We ran MVS on VFeCoRh (space group Pmmm) (remark: doubtful) and found that its magnetic moment per atom is 0.7 Bohr magnetons per atom.
We ran DFT-LDA on TiNi₄S₄ (space group I4̄2m) and found that its computed band gap is 0.0 eV.
When NbO₂ (space group Pbca) is calculated with r2SCAN meta-GGA, the enthalpy of formation is -2.7 eV per atom. Measurements on NbO2 (I41/a) find a formation enthalpy of -796.2 kJ/mol, or -2.751 eV/atom (298 K).
When CsKInBi (space group R3m) is calculated with HSE06 hybrid DFT, the enthalpy of formation is -0.2 eV per atom.
We ran M11 on Sc₆WO₁₂ (space group R3̄) and found that its computed band gap is 10.2 eV.
We ran DFT (PBEsol) on Pd₃Au₂Sn₃ (space group R3̄m) and found that its enthalpy of formation is -0.2 eV per atom.
We ran HSE06 hybrid DFT on SnSe (space group P63/mmc) and found that its computed band gap is 0.0 eV. Experimentally, SnSe (orthorhombic, Pnma) has a band gap of 0.9 eV.
We ran DFT-LDA on Rb2AgCoCl6 (space group P-3m1) (remark: without LO-TO splitting) and found that its highest phonon wavenumber at q = 0 (without LO–TO splitting) is 345 cm^-1.
We ran DFT (PBEsol) on Sc2In3YP6 (space group P3m1) and found that its enthalpy of formation is -0.7 eV per atom.
When Rh₃Al₃Si (space group R3̄m) is calculated with PET-OMat-S (machine-learned potential), the enthalpy of formation is -0.8 eV per atom.
When YNi₂Ge₂ (space group P4/nmm) (at the lattice parameters of YPt₂Ge₂) is calculated with HSE06 hybrid DFT, the density of states within about 0.2 eV of the Fermi energy is 0.427 states/eV per atom.
When NbV2Si (space group Ama2) (+1% biaxial strain in the (100) plane) is calculated with DFT-LDA, the density of states within about 0.2 eV of the Fermi energy is 1.476 states/eV per atom.
We ran HSE06 hybrid DFT on FeS₆F₂ (space group P1̄) (AFM, alternating (010) planes) and found that its computed band gap is 2.6 eV.
When SrBaHfVO₆ (space group F4̄3m) is calculated with r2SCAN meta-GGA, the density of states within about 0.2 eV of the Fermi energy is 0.354 states/eV per atom, the spin polarization near EF is 100 % and the maximum atom-resolved spin moment is 1.001 μB.
When Fe₂PtCo₃Ir₂ (space group Pmmm) is calculated with MACE-MPA-0 (machine-learned potential), the atomic volume is 13 Å^3/atom.
When CaCuCl₄ (space group I4/mcm) is calculated with optPBE-vdW, the enthalpy of formation is -1.6 eV per atom.